Q: What does ωB97M-V/SMD//B3LYP-D4 give for neutral Ga–P bond hydrolysis in Ga(OH)₂(H₂O)–PH₂ (GaP cluster model) in water (4 extra explicit H2O, pure water, hydrolysis reaction) (remark: this method missed its lab check; the change with temperature is unreliable; the metal has fewer neighbors than in many solids, so may react far more easily than its film; the metal may hold too few waters; ωB97M-V's barriers on metals are below measured ones)?
A: The Gibbs energy barrier at 80 °C (largest rise from the reactants or any minimum reached first) is 77.0 kJ/mol, the log10 of the Eyring rate per bond in s⁻¹ (80 °C, in pure water) is 1.5, the Gibbs energy barrier at 160 °C (largest rise from the reactants or any minimum reached first) is 93.6 kJ/mol and the log10 of the Eyring rate per bond in s⁻¹ (160 °C, in pure water) is 1.7.

Task: estimate the r²SCAN+rVV10//PBE0-D3(BJ) result for the gas-phase reaction SiI3OCH(CH3)2 → CH3CHCH2 + SiI3OH (remark: the same calculation in ωB97M-V missed its lab check on main-group barriers).
Answer: activation enthalpy at 298 K (one step) 196.0 kJ/mol

Task: estimate the r²SCAN-D4//ωB97X-D3(BJ) result for the gas-phase dissociative ionization e⁻ + CoFCl2 → CoCl2 + F⁺ + 2 e⁻ (remark: not checked against measurements).
Answer: thermochemical threshold energy at 0 K 21.00 eV

Task: estimate the rev-vdW-DF2 result for Ni_W in WSi₂(112) (tetragonal, Si-terminated, site depth 5.1 Å).
Answer: height of Ni above the clean surface's top atoms -5.18 Å, displacement of Ni from the lattice site 0.07 Å, distance from Ni to the nearest Si 2.55 Å, Bader charge of Ni -0.16 e and largest displacement of a host atom 0.13 Å

Q: What does harmonic transition-state theory on r²SCAN+rVV10//rev-vdW-DF2 give for the loss of one O atom from adsorbed HCO to the Rh(111) surface, leaving CH* and O*, at a CHC precoverage of 4.0 per nm² (supercell area of 1.01 nm²) (remark: the same calculation in rev-vdW-DF2 missed its lab check on clean surfaces' barriers; the surface itself rearranges; the layer rearranges into a lower form than its reference; counts from the reactant's rearranged layer; the slab's lower magnetic state isn't used)?
A: The log10 of the forward rate constant in s⁻¹ (200 °C) is -4.3, the log10 of the forward rate constant in s⁻¹ (300 °C) is -1.2 and the log10 of the forward rate constant in s⁻¹ (400 °C) is 0.9.

Q: What does DLPNO-CCSD(T)/CBS//B3LYP-D4 plus ωB97M-V/SMD solvation with no outer waters and a literature proton hydration energy give for the acid ionization [Zr(OH)₄(H₂O)₂](aq) ⇌ H⁺(aq) + [Zr(OH)₅(H₂O)]⁻(aq) (remark: the same calculation in ωB97M-V/SMD missed its lab check; the method's mean absolute error on like measurements is 4.4 log units)?
A: The pKa at 25 °C is 11.1.

Q: What does r²SCAN on r²SCAN+rVV10 geometries give for a C atom (in a molecule with no bond to the surface; bonded to 3 F and C) of intact adsorbed CF3COOH on amorphous SiO2 with 4.1 OH per nm² (coverage 0.69 per nm²) (remark: one small patch, and a learned potential made the glass; the surface is metastable, as it has a lower form)?
A: The Bader charge of C (ground state) is 1.93 e, the Bader charge of C (with the core hole, counting its charge) is 0.95 e and the adsorbate's gain of Bader electrons with the core hole (which overstates the charge transfer) is 0.06.

Task: estimate the DD-PBE0 result for O interstitial in low-density amorphous InGaZnO₄ (5.24 g/cm³) (at a site where it rests at charge 0 as a peroxide ion, with O bonded to Ga at 1.93 Å, In at 2.14 Å, and O bonded to In at 2.24 Å, Zn at 2.31 Å, In at 2.31 Å) (remark: a learned potential made the glass; not checked against measurements, and a related check on crystals missed; one site in one model).
Answer: transition level below conduction band (0/-2) 1.26 eV and transition level above valence band (0/-2) 2.40 eV

Q: What does B3LYP-D4/C-PCM with 12 explicit outer waters give for [MoO₂Cl(OH)₂]²⁻ dissolved in water (trigonal bipyramidal, doublet)?
A: The mean bond length from Mo to Cl is 2.571 Å, the mean bond length from Mo to oxo is 1.765 Å, the mean bond length from Mo to hydroxide is 2.006 Å, the number of hydrogen bonds donated to the outer waters is 2 and the number of hydrogen bonds accepted from the outer waters is 8.

Q: What does r²SCAN+rVV10 give for the reaction SiH4(g) → SiH3* + H* (dissociative adsorption) at the two atoms of one dimer (bare Si and bare Si) on adsorbate-free Si₀.₅Ge₀.₅(001)-(2×1) with its in-plane lattice constrained to that of Si (−2.0%) (2.36 nm² supercell) (remark: not checked against measurements; one random arrangement of the alloy)?
A: The adsorption energy before reaction (negative if bound) is -0.51 eV and the reaction energy (from the separated reactants to the product) is -2.18 eV.

Q: What does binary-encounter-Bethe (BEB) theory on Hartree-Fock orbitals with an ωB97M-V threshold give for gaseous NiCpH (name: (cyclopentadienyl)hydridonickel) (remark: not checked against measurements; its ionization threshold is unsure; Hartree-Fock's electronic state may differ from DFT's)?
A: The total electron-impact ionization cross section at 70 eV is 13.3 Å², the total electron-impact ionization cross section at 100 eV is 13.1 Å², the total electron-impact ionization cross section at 200 eV is 10.8 Å², the total electron-impact ionization cross section at 500 eV is 6.69 Å² and the total electron-impact ionization cross section at 1000 eV is 4.17 Å².

Task: estimate the ωB97M-V//ωB97X-D3(BJ) result for the gas-phase dissociative electron attachment e⁻ + GaF3(NHMe2) → GaF3⁻ + HNMe2 (remark: not checked against measurements).
Answer: thermochemical threshold energy at 0 K -0.03 eV

Q: What does r²SCAN-D4//ωB97X-D3(BJ) give for the gas-phase dissociation NiCpF → NiF + Cp (remark: not checked against measurements; an electronic state is unsure)?
A: The bond dissociation energy at 0 K is 3.90 eV.

Task: estimate the transition-state theory on ωB97M-V//r²SCAN+rVV10 result for the reaction Si(nPr)(OMe)3 → Si(nPr)(OMe)2* + OMe* (Si(nPr)(OMe)3 = trimethoxy(propyl)silane) on hydroxylated m-ZrO₂(1̄11) with 4.5 bridging OH/nm² (1.33 nm² supercell, gas pressure 10 Pa) (remark: r2SCAN+rVV10 missed its lab check on sticking probabilities; includes a rearrangement of the surface; the product can fall back, so it assumes a further step that takes 1 s; with estimated vibrations).
Answer: log10 of the net rate per site in s⁻¹, ignoring competing reactions (150 °C) -4.4, log10 of the net rate per site in s⁻¹, ignoring competing reactions (250 °C) -3.6, log10 of the net rate per site in s⁻¹, ignoring competing reactions (350 °C) -4.3 and log10 of the net rate per site in s⁻¹, ignoring competing reactions (450 °C) -6.4

Task: estimate the ωB97X-D3(BJ) result for the transition state of the gas-phase protolysis MoBr4 + HI → MoBr3I + HBr (triplet path).
Answer: H-Br distance (forming bond) 1.48 Å and H-Br Mayer bond order (forming bond) 0.79

Q: What does rev-vdW-DF2 give for CH₂CH₂I adsorbed on the Mo(110) surface (remark: some starts fell apart, so it may be short-lived)?
A: The net Bader charge on the adsorbate is -0.57 e, the work function change on adsorption (one adsorbate per 1.12 nm²) is 0.24 eV and the highest harmonic wavenumber of the adsorbate is 3061 cm-1.

Task: estimate the ωB97M-V//ωB97X-D3(BJ) result for the gas-phase reaction Si(CH3)3(NHSi(CH3)3) + cyclo[NHSiH2NHSiH2] → Si(CH3)3(cyclo[NSiH2NHSiH2]) + Si(CH3)3(NH2) (second reactant: a molecular model of a silazane ring of two Si; surface modeled: silicon nitride).
Answer: Eckart tunneling factor at the highest transition state (100 °C) 1, Eckart tunneling factor at the highest transition state (200 °C) 1, Eckart tunneling factor at the highest transition state (300 °C) 1 and Eckart tunneling factor at the highest transition state (400 °C) 1

Task: estimate the r²SCAN+rVV10 on rescaled rev-vdW-DF2 geometries result for S filling a single Ni vacancy 0.7 Å beneath the δ-Ni₂Si(100) surface with Ni termination (b < a < c setting, S relaxes off-site) (remark: the same calculation in rev-vdW-DF2 missed its lab check on pure metals; run without spin, though it may be magnetic; metastable, as the impurity lies lower away from the site).
Answer: segregation energy (from the like site 3.8 Å deep, negative if this site is favored) -1.99 eV

Q: What does PBE0-D3(BJ) give for gaseous [GaI]2?
A: The dipole moment is 0.15 D, the HOMO energy is -6.43 eV, the calculated HOMO-LUMO gap is 4.47 eV, the zero-point energy is 3.5 kJ/mol, the standard entropy at 298 K is 397 J/(mol K) and the harmonic wavenumber of the strongest infrared band is 143 cm-1.

Q: What does r2SCAN give for substitutional iron on the silicon site (Fe_Si) in 4H-carborundum in P6₃mc, No. 186 (4H, hex. Si lattice site, uncharged)?
A: The on-site force constant of Fe (softest direction) is 23.0 eV/Å², the on-site force constant of Fe (intermediate direction) is 23.0 eV/Å² and the on-site force constant of Fe (stiffest direction) is 23.3 eV/Å².

Task: estimate the optB88-vdW//rev-vdW-DF2 result for CH₃F/NiSi(111) with mixed Ni/Si termination (remark: the same calculation in rev-vdW-DF2 missed its lab check).
Answer: adsorption energy (negative if bound) -0.29 eV and formation energy (against CH4(g), HF(g) and H2(g)) 0.79 eV

Q: What does RPBE//rev-vdW-DF2 give for Al(CH₃CH(CH₂)CH₃)Cl* → AlCl* + CH₃CH(CH₂)CH₃* on the Al-terminated Al₃Ti(110) surface?
A: The activation barrier from the adsorbed reactant is 0.47 eV.

Task: estimate the harmonic transition-state theory on rev-vdW-DF2 result for the reaction WF6* + Si* → WF5* + SiF* on W(110) (remark: this method missed its lab check on barriers; an adsorbed state has a lower form, perhaps behind a barrier).
Answer: log10 of the forward rate constant in s⁻¹ (200 °C, per site at unit coverages) 5.5, log10 of the forward rate constant in s⁻¹ (300 °C, per site at unit coverages) 6.9 and log10 of the forward rate constant in s⁻¹ (400 °C, per site at unit coverages) 7.8

Task: estimate the ωB97M-V/C-PCM//B3LYP-D4 result for the aqueous wet-etch step in which HF breaks the Ge-H bond of GeH(GeH₃)₂-H (a cluster model for germanium) (1 further explicit water, etchant at 1 mol/L, direct path with no adduct) (remark: this method missed its lab check; the change with temperature is unreliable; ωB97M-V's barriers for Ge and SiGe are far above those from measured etch rates).
Answer: log10 of the Eyring rate per bond in s⁻¹ (80 °C, 1 mol/L of etchant) -14.4

Task: estimate the HSE06-D3(BJ)//r²SCAN+rVV10 result for the reaction Zn (adatom) + Ga (top layer) → Zn (top layer) + Ga (adatom) (incorporation of an adatom) on bare GaN(112̄0) (1.14 nm² supercell) (remark: not checked against measurements).
Answer: incorporation energy (negative if favourable) 0.34 eV

Q: What does RPBE give for substitutional P on Ni sites at the NiAl(110)/3C-SiC(111) interface (Si-terminated SiC) (area per solute 1.16 nm², supercell with 10:14 surface cells, rotation angle 10.9°, in-plane strains in SiC of 1.4% and -0.6%) (remark: the same calculation in r2SCAN missed its lab check; an idealized interface, with no sites tried inside the SiC)?
A: The Rice-Wang change in the work of separation per solute atom (negative if embrittling) (solute on the NiAl fracture surface) is -0.39 eV.

Task: estimate the rev-vdW-DF2 result for freestanding monolayer h-BN with Si substituted at the N site (remark: depends on the cell's size; not checked against measurements).
Answer: formation energy when neutral (from diamond-structure Si and N2 gas) 7.51 eV

Task: estimate the optB88-vdW//rev-vdW-DF2 result for CH3CH2CHC adsorbed on Al-terminated θ-CuAl2(001) (remark: the same calculation in rev-vdW-DF2 missed its lab check).
Answer: formation energy (against CH4(g) and H2(g)) 3.20 eV

Q: What does rev-vdW-DF2 on r²SCAN+rVV10 geometries give for one Zn atom on free-standing monolayer 1H-MoS2 with Re in place of one Mo (remark: the same calculation in r2SCAN+rVV10 missed its lab check)?
A: The binding energy (at its deepest site, against the free atom, positive if bound) is 0.15 eV, the energy relative to the free atom (at the transition state for passing through) is 4.42 eV, the energy relative to an adatom on the pristine sheet (at its deepest site) is 0.01 eV and the energy relative to an adatom on the pristine sheet (at the transition state for passing through) is 4.57 eV.

Q: What does ωB97M-V//ωB97X-D3(BJ) give for the gas-phase dissociative ionization e⁻ + Ga(vinyl)2 → Ga(vinyl) + C2H3⁺ + 2 e⁻ (remark: not checked against measurements)?
A: The thermochemical threshold energy at 0 K is 10.15 eV.

Q: What does TASK on r²SCAN geometries give for hexagonal ZnO (P63mc) with I substituting for 6.25% of the O atoms (2.6×10²¹ cm⁻³) (non-SOC calculation, ordered array of neutral impurities, host at its undoped r2SCAN lattice constants) (remark: the same calculation in HSE06 missed its lab check)?
A: The calculated change in the band gap (undoped host with as many electrons in jellium) is -0.145 eV, the rise of the absorption edge (undoped host with as many electrons in jellium) is 1.833 eV, the optical effective mass (undoped host with as many electrons in jellium) is 0.556 m_e and the unscreened plasma energy (undoped host with as many electrons in jellium) is 2.56 eV.

Q: What does r²SCAN on r²SCAN+rVV10 geometries give for intact adsorbed NF3 on Ru(0001) surface with a 1/4 ML p(2×2) oxygen adlayer in hcp hollow sites (adsorbed at an areal density of 0.99/nm²) (remark: at best metastable, as a reacted form is lower)?
A: The work function with the adsorbate is 5.02 eV.